Relaxed structures from a DFT study of these cases:
- B on Si's site with added H near the interface of Si3N4 on Si(001)
- B on Si's site near the interface of Si3N4 on Si(001)

They can include metastable forms and reference structures, such as a clean host or a free molecule. Learned potentials proposed many of the starting structures, and made any amorphous part.

A periodic cell (BH18N72Si162, charge +1), relaxed in r2SCAN:
253
Lattice="11.5491 0 0 0 11.5491 0 0.5542 0.4135 28.1478" pbc="T T T"
N 6.852 3.522 0.04
Si 6.58 8.939 0.039
N 11.405 5.026 0.083
N 6.579 10.627 0.135
H 0.08 6.001 0.246
N 4.03 3.954 0.455
N 4.164 0.213 0.564
Si 9.726 0.442 0.806
Si 9.933 4.537 0.98
Si 9.743 8.445 0.957
Si 2.472 3.476 1.137
Si 5.627 3.801 1.218
Si 2.555 11.524 1.235
Si 2.806 7.728 1.334
Si 5.649 11.407 1.411
Si 5.209 7.833 1.545
Si 9.963 2.357 2.23
Si 2.105 5.668 2.352
Si 9.762 6.371 2.38
Si 5.87 5.806 2.52
Si 9.629 10.184 2.479
Si 5.975 1.916 2.583
Si 2.151 9.644 2.579
Si 2.253 1.815 2.699
Si 5.704 9.675 2.935
Si 8.019 2.161 3.734
Si 0.161 6.046 3.724
Si 0.188 2.147 3.807
Si 7.86 6.044 3.782
Si 0.084 9.881 3.781
Si 3.942 5.774 3.893
Si 7.815 9.842 3.953
Si 4.123 1.932 4.057
Si 3.824 9.737 4.223
Si 0.142 4.102 5.149
Si 7.9 4.074 5.138
Si 0.139 0.223 5.213
Si 7.869 0.266 5.232
Si 0.136 7.924 5.161
Si 4.004 3.927 5.303
Si 3.917 7.702 5.323
Si 7.825 7.884 5.251
Si 3.973 0.125 5.498
Si 9.776 0.183 6.622
Si 2.031 4.03 6.589
Si 5.969 4.03 6.561
Si 9.779 4.051 6.571
Si 1.992 7.848 6.628
Si 5.894 7.84 6.604
Si 9.772 7.861 6.577
Si 1.985 0.203 6.706
Si 5.979 0.188 6.689
Si 9.753 2.129 7.98
Si 2.002 2.15 8.013
Si 5.916 2.152 7.985
Si 2.012 5.938 7.981
Si 5.901 5.928 7.957
Si 9.751 5.963 7.979
Si 2.033 9.768 7.992
Si 5.921 9.759 7.978
Si 9.762 9.775 7.975
Si 3.966 2.151 9.331
Si 7.79 5.948 9.332
Si 3.963 5.968 9.315
Si 3.979 9.777 9.33
Si 7.81 2.143 9.36
Si 11.656 2.144 9.388
Si 11.668 5.943 9.362
Si 7.822 9.747 9.351
Si 11.68 9.749 9.368
Si 3.959 0.176 10.639
Si 7.74 0.166 10.649
Si 11.685 0.161 10.667
Si 3.969 4.078 10.705
Si 7.824 4.073 10.746
Si 7.742 7.835 10.745
Si 3.955 7.862 10.738
Si 11.684 4.071 10.764
Si 11.676 7.834 10.771
Si 9.698 11.719 11.905
Si 2.077 0.182 12.031
Si 9.685 7.755 12.046
Si 2.085 4.102 12.116
Si 5.872 4.083 12.089
Si 9.762 4.092 12.106
Si 5.81 11.698 12.075
Si 2.069 7.846 12.171
Si 5.812 7.886 12.2
Si 9.464 9.768 13.156
Si 9.773 2.067 13.262
Si 2.142 2.123 13.359
Si 5.859 2.11 13.362
Si 1.938 9.839 13.445
Si 5.898 5.944 13.574
Si 2.159 5.951 13.632
Si 9.788 5.957 13.599
Si 5.657 9.851 13.591
Si 11.346 9.806 14.423
Si 7.849 2.024 14.556
Si 11.718 2.066 14.566
Si 7.721 9.771 14.723
Si 4.009 2.236 14.812
Si 7.828 5.861 14.948
Si 11.773 5.991 14.985
Si 4.09 5.99 15.117
Si 3.566 9.948 15.247
Si 11.408 11.664 15.806
Si 7.772 11.749 15.981
Si 7.973 3.748 16.09
Si 11.796 3.833 16.078
Si 11.704 8.2 16.065
Si 7.836 7.894 16.151
Si 3.727 0.691 16.547
Si 4.195 3.968 16.468
Si 4.078 7.948 16.589
Si 1.482 10.283 16.797
Si 9.907 3.138 17.296
H 9.554 9.807 17.308
Si 9.674 0.65 17.364
Si 9.762 8.316 17.353
Si 2.116 3.409 17.456
Si 5.937 11.766 17.486
N 2.454 1.615 17.596
Si 6.105 8.547 17.587
Si 6.305 3.253 17.667
H 0.693 7.507 18.199
N 3.408 7.45 18.164
N 6.107 10.189 18.238
N 1.758 10.917 18.383
B 1.669 0.82 18.485
N 6.359 1.592 18.501
N 9.916 3.988 18.868
N 1.522 4.32 18.877
N 6.041 7.432 18.924
N 6.793 4.329 18.974
Si 1.914 7.559 19.005
H 6.808 10.213 18.993
H 6.895 7.019 19.273
N 4.222 5.101 19.394
Si 4.529 6.815 19.4
Si 9.91 11.081 19.531
N 11.143 9.803 19.642
Si 8.357 4.043 19.696
Si 11.473 4.193 19.72
Si 9.828 8.645 19.674
Si 1.24 10.214 19.896
Si 2.618 4.951 20.107
N 2.181 8.884 20.118
N 8.698 9.981 20.105
Si 0.608 1.229 20.237
Si 5.518 4.301 20.213
Si 6.496 1.7 20.261
N 1.909 6.495 20.343
N 10.506 0.742 20.524
N 7.917 2.605 20.647
H 9.876 1.517 20.72
N 5.193 2.728 20.739
N 0.477 2.852 20.651
H 3.979 10.232 20.941
N 9.274 7.703 21.01
H 6.122 8.68 21.05
N 8.498 5.027 21.106
N 1.477 11.469 21.079
N 11.096 5.086 21.225
N 4.266 7.176 21.154
Si 2.674 7.78 21.319
N 6.051 0.561 21.516
Si 8.337 9.167 21.629
N 3.07 4.48 21.736
N 5.855 5.111 21.703
H 6.586 5.812 21.692
Si 9.698 6.127 21.699
N 6.619 9.2 21.772
N 4.024 10.447 21.938
Si 11.296 3.509 22.036
Si 8.346 3.594 22.03
Si 4.941 1.796 22.17
Si 4.33 5.728 22.192
N 3.22 1.619 22.329
Si 5.735 10.58 22.315
Si 2.693 11.511 22.322
N 9.838 2.825 22.427
H 11.538 8.838 22.516
Si 2.545 3.16 22.773
H 11.068 11.536 22.812
N 2.366 8.158 22.907
N 11.29 7.96 22.964
N 0.873 3.056 23.195
N 8.982 9.513 23.238
N 9.363 6.367 23.44
N 8.004 3.788 23.734
N 5.479 2.02 23.826
Si 1.129 7.444 23.803
Si 9.839 8.054 23.835
N 10.935 11.487 23.823
N 8.266 0.937 23.863
Si 9.143 2.41 23.929
N 4.248 5.983 23.895
N 2.178 10.878 23.879
N 1.404 5.809 24.009
N 6.095 10.819 24.016
H 4.469 7.9 24.2
Si 2.699 9.247 24.221
Si 9.265 11.066 24.186
N 3.139 3.562 24.312
Si 6.629 0.875 24.46
H 0.634 5.316 24.457
Si 8.424 5.301 24.499
N 4.319 8.814 24.622
Si 2.854 5.227 24.714
Si 12.026 2.762 24.819
Si 0.837 11.544 24.797
N 7.081 6.295 24.883
Si 5.522 5.651 25.004
N 10.325 2.501 25.084
Si 4.49 2.803 25.054
N 1.425 8.434 25.206
Si 5.564 9.754 25.273
N 1.317 1.503 25.532
N 10.135 8.388 25.544
N 5.254 4.151 25.777
N 11.977 4.123 25.857
N 8.841 10.827 25.862
N 9.132 4.854 26.035
N 6.602 0.999 26.2
Si 11.715 9.016 26.227
N 11.936 10.696 26.155
N 3.945 1.741 26.305
Si 10.354 3.719 26.257
N 7.006 8.831 26.28
Si 6.796 7.07 26.444
Si 8.851 9.213 26.352
N 2.827 5.353 26.456
N 4.76 10.567 26.508
N 5.212 6.53 26.552
Si 2.325 1.727 26.938
Si 5.048 0.627 26.988
H 4.024 10.043 26.963
Si 8.026 11.928 27.041
Si 1.43 4.594 27.136
Si 4.453 5.075 27.054
H 10.372 3.253 27.643
Si 8.588 5.061 27.695
N 7.805 6.568 27.696
Si 12.025 11.053 27.83
N 9.06 1.328 27.9
N 2.065 3.199 27.921
H 2.981 8.321 28.049
N 11.637 9.211 28.011
N 2.052 11.892 27.991
H 7.74 2.966 28.134
H 8.402 7.294 28.08
N 8.865 8.984 28.059

A periodic cell (BH18N72Si162, charge +1), relaxed in r2SCAN:
253
Lattice="11.5491 0 0 0 11.5491 0 0.5542 0.4135 28.1478" pbc="T T T"
N 6.829 3.553 0.021
Si 6.558 8.979 0.043
N 11.372 5.085 0.111
N 6.536 10.665 0.12
H 0.043 6.057 0.296
N 4.013 3.995 0.437
N 4.134 0.278 0.55
Si 9.699 0.47 0.822
Si 9.737 8.481 0.934
Si 9.9 4.569 0.991
Si 2.46 3.509 1.14
Si 5.609 3.816 1.206
Si 2.529 11.555 1.219
Si 2.811 7.712 1.335
Si 5.614 11.433 1.402
Si 5.214 7.828 1.545
Si 9.957 2.362 2.243
Si 2.112 5.656 2.374
Si 9.758 6.382 2.4
Si 5.876 5.796 2.528
Si 9.636 10.179 2.491
Si 5.973 1.917 2.573
Si 2.156 9.636 2.557
Si 2.256 1.82 2.693
Si 5.702 9.675 2.921
Si 8.02 2.109 3.74
Si 0.166 5.994 3.739
Si 0.195 2.095 3.81
Si 7.868 5.99 3.801
Si 0.1 9.822 3.782
Si 3.961 5.713 3.911
Si 7.819 9.781 3.952
Si 4.132 1.873 4.058
Si 3.828 9.671 4.217
Si 0.169 0.152 5.217
Si 7.893 0.192 5.239
Si 0.176 4.029 5.159
Si 7.926 4.002 5.155
Si 0.165 7.857 5.177
Si 4.043 3.851 5.32
Si 3.945 7.635 5.334
Si 7.843 7.819 5.268
Si 3.998 11.597 5.493
Si 2.071 3.919 6.603
Si 6.01 3.91 6.594
Si 9.82 3.937 6.574
Si 2.027 7.741 6.645
Si 5.924 7.728 6.632
Si 9.802 7.757 6.589
Si 9.809 11.622 6.626
Si 2.021 11.643 6.714
Si 6.003 11.617 6.693
Si 2.059 2.025 8.03
Si 5.97 2.004 8.01
Si 9.81 2.007 7.988
Si 2.071 5.814 7.994
Si 5.962 5.801 7.99
Si 9.812 5.83 7.98
Si 5.966 9.639 8.005
Si 2.081 9.652 8.009
Si 9.806 9.657 7.993
Si 4.017 5.801 9.342
Si 7.88 1.949 9.375
Si 4.024 1.981 9.362
Si 11.717 1.982 9.403
Si 7.877 5.769 9.35
Si 11.73 5.779 9.37
Si 4.027 9.622 9.357
Si 7.875 9.589 9.379
Si 11.732 9.599 9.385
Si 4.028 3.899 10.739
Si 0.211 11.546 10.696
Si 4.036 11.55 10.684
Si 7.859 11.534 10.711
Si 7.879 3.86 10.753
Si 11.756 3.897 10.779
Si 7.844 7.645 10.754
Si 4.026 7.686 10.758
Si 11.748 7.659 10.775
Si 9.824 11.473 12.003
Si 9.822 3.814 12.091
Si 5.937 3.89 12.123
Si 9.781 7.561 12.072
Si 2.143 11.516 12.072
Si 5.919 11.518 12.093
Si 2.148 3.871 12.161
Si 2.131 7.633 12.183
Si 5.924 7.641 12.176
Si 9.897 1.828 13.345
Si 9.774 9.513 13.315
Si 2.2 1.882 13.433
Si 5.907 1.926 13.406
Si 9.768 5.675 13.52
Si 2.115 9.603 13.48
Si 5.922 9.589 13.504
Si 5.913 5.734 13.638
Si 2.191 5.726 13.656
Si 7.923 1.865 14.561
Si 11.826 1.694 14.727
Si 11.649 9.426 14.695
Si 7.937 9.566 14.75
Si 4.051 1.969 14.902
Si 11.705 5.543 14.858
Si 3.998 9.609 14.936
Si 7.877 5.696 14.969
Si 4.08 5.723 15.221
Si 7.963 11.582 15.955
Si 11.737 3.538 16.127
Si 7.908 3.594 16.097
Si 11.742 7.49 16.121
Si 11.527 11.301 16.072
Si 8.04 7.715 16.222
Si 4.215 11.58 16.207
Si 4.335 7.812 16.484
Si 4.027 3.662 16.618
H 1.492 7.384 16.878
H 10.005 9.573 17.229
Si 9.726 0.556 17.375
Si 9.814 3.057 17.352
N 2.974 11.48 17.447
Si 6.211 11.604 17.443
Si 9.951 8.09 17.494
Si 1.564 10.36 17.529
Si 6.316 8.412 17.597
Si 6.203 3.149 17.659
Si 1.835 3.398 17.79
N 3.642 7.742 18.115
N 6.336 10.053 18.235
B 2.171 0.635 18.305
N 6.344 1.498 18.483
N 1.628 1.842 18.724
Si 2.172 8.264 18.779
N 9.795 4.05 18.864
N 6.652 4.322 18.913
N 1.292 4.69 18.87
N 6.157 7.389 18.999
H 7.023 10.076 19.002
N 4.074 5.275 19.326
Si 4.569 6.945 19.394
H 6.968 6.973 19.432
Si 9.953 11.162 19.536
Si 8.217 4.118 19.666
Si 11.315 4.426 19.731
Si 9.868 8.721 19.767
N 11.191 9.893 19.809
Si 1.244 10.482 19.931
Si 2.436 5.367 20.006
N 1.842 7.028 20.039
Si 5.341 4.379 20.127
N 2.49 9.383 20.112
Si 0.665 1.559 20.22
Si 6.422 1.754 20.225
N 8.745 10.094 20.15
N 10.585 0.978 20.299
H 9.91 1.735 20.39
N 7.83 2.683 20.63
N 5.086 2.791 20.647
N 0.412 3.128 20.667
N 9.164 7.813 21.048
H 6.087 8.887 20.979
H 3.916 10.45 20.998
N 1.472 11.783 21.036
N 8.364 5.124 21.079
N 4.202 7.337 21.114
N 10.97 5.299 21.234
Si 2.673 8.092 21.218
N 6.01 0.697 21.537
N 5.679 5.19 21.624
Si 8.276 9.289 21.648
N 2.861 4.8 21.661
H 6.498 5.783 21.666
Si 9.546 6.241 21.707
N 6.56 9.364 21.746
Si 8.264 3.675 22.003
N 3.976 10.67 21.996
Si 4.887 1.939 22.15
Si 11.205 3.709 22.051
Si 4.216 5.908 22.154
N 3.159 1.853 22.314
Si 5.69 10.734 22.34
Si 2.655 11.75 22.34
N 9.774 2.941 22.391
H 11.437 8.961 22.49
Si 2.456 3.403 22.706
N 2.29 8.342 22.821
H 11.001 11.674 22.807
N 11.22 8.081 22.945
N 0.802 3.245 23.185
N 8.916 9.617 23.252
N 9.281 6.469 23.445
N 7.939 3.886 23.712
Si 1.086 7.598 23.747
N 5.42 2.127 23.813
Si 9.779 8.152 23.831
N 2.104 11.051 23.847
N 10.866 11.6 23.814
N 8.22 1.05 23.868
Si 9.098 2.522 23.906
N 4.185 6.14 23.874
N 1.349 5.972 24.033
N 6.074 10.933 24.032
N 3.095 3.731 24.25
H 4.392 8.021 24.173
Si 2.651 9.416 24.156
Si 9.201 11.168 24.192
Si 6.585 0.995 24.469
Si 8.357 5.39 24.499
H 0.576 5.506 24.509
N 4.263 8.951 24.57
Si 2.8 5.378 24.72
Si 11.99 2.9 24.805
Si 0.762 11.674 24.792
N 7.02 6.387 24.878
N 10.29 2.625 25.047
Si 4.416 2.922 25.018
Si 5.452 5.771 24.987
N 1.391 8.594 25.142
Si 5.518 9.854 25.262
N 1.264 1.627 25.52
N 10.1 8.479 25.53
N 5.193 4.26 25.744
N 11.934 4.239 25.867
N 8.787 10.908 25.86
N 9.079 4.939 26.025
N 11.868 10.81 26.142
N 6.565 1.105 26.21
Si 10.31 3.817 26.245
Si 11.681 9.123 26.191
N 3.893 1.847 26.278
N 6.969 8.903 26.277
Si 8.813 9.29 26.346
Si 6.75 7.146 26.446
N 2.785 5.442 26.466
N 4.708 10.672 26.485
N 5.157 6.626 26.551
Si 2.28 1.811 26.932
Si 7.979 0.444 27.049
Si 5.002 0.731 26.973
H 3.98 10.147 26.951
Si 4.417 5.155 27.052
Si 1.396 4.675 27.152
H 10.302 3.295 27.612
Si 8.546 5.118 27.695
N 7.755 6.621 27.695
Si 11.99 11.122 27.825
N 9.026 1.363 27.926
N 2.028 3.269 27.923
H 2.979 8.271 28.05
N 8.846 9.035 28.05
N 11.62 9.275 27.975
N 2.02 11.957 27.971
H 7.741 3.004 28.122
H 8.359 7.342 28.081

A periodic cell (BH18N72Si162, net moment 1 μB), relaxed in r2SCAN:
253
Lattice="11.5491 0 0 0 11.5491 0 0.5542 0.4135 28.1478" pbc="T T T"
N 6.865 3.532 0.032
Si 6.59 8.948 0.046
N 11.408 5.039 0.086
N 6.581 10.636 0.132
H 0.102 6.003 0.283
N 4.044 3.962 0.46
N 4.168 0.218 0.562
Si 9.729 0.453 0.817
Si 9.934 4.544 0.977
Si 9.75 8.461 0.961
Si 2.484 3.483 1.145
Si 5.643 3.803 1.218
Si 2.557 11.529 1.233
Si 2.81 7.722 1.33
Si 5.651 11.409 1.414
Si 5.214 7.827 1.54
Si 9.964 2.36 2.237
Si 2.111 5.664 2.358
Si 9.764 6.372 2.381
Si 5.877 5.802 2.524
Si 9.631 10.186 2.488
Si 5.98 1.912 2.584
Si 2.15 9.638 2.571
Si 2.256 1.812 2.698
Si 5.704 9.668 2.932
Si 8.019 2.144 3.742
Si 0.161 6.027 3.728
Si 0.188 2.127 3.811
Si 7.864 6.029 3.789
Si 0.085 9.862 3.785
Si 3.948 5.755 3.898
Si 7.813 9.823 3.957
Si 4.124 1.912 4.059
Si 3.82 9.714 4.219
Si 7.897 4.053 5.144
Si 0.133 0.198 5.22
Si 7.864 0.242 5.241
Si 0.14 4.077 5.151
Si 0.131 7.901 5.167
Si 4.004 3.903 5.308
Si 3.912 7.681 5.327
Si 7.821 7.864 5.26
Si 3.967 0.098 5.496
Si 9.768 0.145 6.632
Si 2.027 3.995 6.593
Si 5.968 3.995 6.57
Si 9.777 4.015 6.574
Si 1.986 7.814 6.634
Si 5.888 7.806 6.613
Si 9.766 7.828 6.588
Si 5.969 0.147 6.693
Si 1.98 0.167 6.709
Si 1.991 2.11 8.016
Si 5.906 2.106 7.987
Si 9.741 2.093 7.986
Si 2.001 5.898 7.984
Si 5.895 5.89 7.966
Si 9.745 5.918 7.984
Si 2.021 9.731 8.001
Si 5.912 9.72 7.994
Si 9.748 9.734 7.993
Si 3.955 2.099 9.331
Si 3.947 5.919 9.317
Si 7.787 5.893 9.339
Si 3.965 9.729 9.342
Si 7.795 2.079 9.366
Si 11.644 2.095 9.393
Si 11.659 5.892 9.37
Si 7.808 9.692 9.377
Si 11.668 9.701 9.382
Si 3.95 11.678 10.648
Si 3.934 4.024 10.703
Si 7.79 4.006 10.744
Si 3.93 7.802 10.744
Si 7.736 11.661 10.68
Si 11.671 11.663 10.678
Si 11.664 4.015 10.775
Si 7.732 7.762 10.766
Si 11.662 7.776 10.783
Si 9.699 11.645 11.941
Si 2.064 11.669 12.037
Si 2.062 4.034 12.136
Si 5.828 4.027 12.089
Si 9.725 4.008 12.095
Si 9.677 7.693 12.065
Si 5.801 11.632 12.088
Si 2.047 7.786 12.185
Si 5.791 7.795 12.196
Si 9.55 9.694 13.216
Si 9.778 2.003 13.288
Si 2.132 2.048 13.383
Si 5.812 2.062 13.361
Si 1.96 9.783 13.452
Si 2.106 5.877 13.649
Si 5.797 5.863 13.611
Si 9.74 5.857 13.58
Si 5.656 9.741 13.566
Si 7.814 1.998 14.531
Si 11.418 9.727 14.523
Si 11.723 1.991 14.616
Si 7.725 9.706 14.684
Si 3.984 2.099 14.859
Si 7.763 5.81 14.914
Si 11.697 5.886 14.966
Si 3.692 9.8 15.094
Si 3.983 5.867 15.217
Si 11.351 11.616 15.895
Si 7.69 11.701 15.913
Si 7.876 3.728 16.073
Si 11.747 3.767 16.094
Si 7.753 7.834 16.127
Si 11.772 8.064 16.143
Si 3.796 0.314 16.355
Si 4.035 3.775 16.56
Si 3.956 7.894 16.605
Si 9.516 0.713 17.23
H 9.499 9.741 17.236
Si 9.82 3.171 17.269
Si 9.718 8.242 17.265
Si 0.633 10.091 17.428
Si 5.926 11.707 17.426
Si 6.02 8.501 17.549
Si 6.208 3.216 17.652
Si 1.903 3.371 17.695
B 2.34 0.577 17.823
N 3.306 7.523 18.247
N 6.097 10.14 18.215
N 1.948 10.825 18.326
H 0.52 7.474 18.446
N 6.295 1.554 18.474
N 1.793 1.747 18.502
N 9.877 4.035 18.853
N 6.729 4.335 18.94
N 1.416 4.585 18.888
N 5.994 7.427 18.924
H 6.826 10.158 18.933
H 6.821 6.89 19.144
Si 1.816 7.598 19.117
N 11.294 9.938 19.18
Si 9.977 11.207 19.289
N 4.157 5.148 19.418
Si 4.468 6.862 19.422
Si 9.89 8.685 19.567
Si 8.306 4.084 19.65
Si 11.419 4.328 19.719
Si 1.376 10.37 19.868
Si 0.862 1.456 20.032
N 10.762 0.912 20.082
Si 6.479 1.722 20.217
Si 5.47 4.336 20.195
Si 2.561 5.035 20.158
N 8.966 10.096 20.153
H 10.131 1.674 20.314
N 2.057 8.935 20.254
N 1.893 6.565 20.478
N 7.908 2.633 20.595
N 0.549 2.993 20.62
N 5.185 2.756 20.724
H 6.247 8.784 20.938
H 4.028 10.294 20.92
N 9.357 7.778 20.968
N 1.593 11.662 20.962
N 8.472 5.068 21.07
N 11.056 5.144 21.248
N 4.272 7.238 21.184
Si 2.683 7.839 21.387
N 6.076 0.617 21.521
Si 8.448 9.252 21.599
N 5.839 5.141 21.686
H 6.583 5.826 21.663
Si 9.669 6.176 21.671
N 6.72 9.306 21.677
N 3.071 4.525 21.763
N 4.06 10.49 21.921
Si 11.312 3.542 22.013
Si 8.371 3.608 21.973
Si 4.977 1.853 22.175
Si 4.335 5.776 22.199
Si 5.783 10.628 22.288
Si 2.741 11.583 22.302
N 3.26 1.676 22.362
N 9.859 2.805 22.358
H 11.588 8.891 22.571
Si 2.562 3.209 22.787
H 11.082 11.612 22.806
N 11.326 8.01 23.001
N 2.405 8.185 22.977
N 0.884 3.093 23.183
N 9.02 9.558 23.237
N 9.346 6.428 23.413
N 8.051 3.822 23.682
N 5.507 2.063 23.836
Si 1.154 7.484 23.848
Si 9.857 8.093 23.836
N 2.175 10.914 23.836
N 10.948 11.535 23.814
N 8.285 0.969 23.862
Si 9.171 2.437 23.882
N 4.257 6.012 23.908
N 1.412 5.847 24.044
N 6.125 10.846 24.002
H 4.481 7.941 24.193
Si 2.721 9.294 24.248
Si 9.282 11.101 24.19
N 3.143 3.594 24.335
Si 6.65 0.906 24.459
Si 8.432 5.334 24.47
H 0.642 5.351 24.49
N 4.345 8.85 24.629
Si 2.866 5.261 24.733
Si 0.497 2.797 24.808
Si 0.849 11.581 24.787
N 7.086 6.314 24.877
N 10.344 2.542 25.044
Si 5.529 5.675 25.012
Si 4.502 2.831 25.062
N 1.451 8.482 25.247
Si 5.596 9.785 25.266
N 1.334 1.534 25.524
N 10.146 8.413 25.549
N 5.266 4.176 25.787
N 11.99 4.145 25.863
N 8.853 10.849 25.861
N 9.138 4.879 26.009
N 11.933 10.737 26.146
N 6.615 1.018 26.2
Si 10.359 3.744 26.234
Si 11.721 9.055 26.236
N 3.958 1.762 26.305
N 7.022 8.851 26.272
Si 6.811 7.09 26.439
Si 8.861 9.235 26.354
N 2.84 5.381 26.475
N 4.774 10.595 26.492
N 5.228 6.552 26.561
Si 2.337 1.748 26.937
Si 5.059 0.647 26.989
H 4.061 10.052 26.962
Si 8.033 11.943 27.046
Si 1.442 4.612 27.145
Si 4.467 5.098 27.068
H 10.349 3.251 27.61
Si 8.599 5.073 27.679
N 7.824 6.583 27.685
Si 12.025 11.087 27.828
N 9.065 1.338 27.906
N 2.076 3.213 27.921
H 2.986 8.305 28.044
N 11.639 9.249 28.01
N 2.059 11.91 27.982
H 7.76 2.978 28.131
H 8.421 7.305 28.077
N 8.874 9.001 28.059
